Computed values

Calculations on tetragonal IrGe2(112) in I41/acd, no. 142 with r²SCAN yield a work function φ of 4.72 eV.